Simulation summary

Within HSE, a (110)-oriented BaIr₈P₄ surface (space group I4/m, no. 87) (7.3 Å thick) is found to have a DOS within ~0.2 eV of E_F of 0.266 states/eV per atom.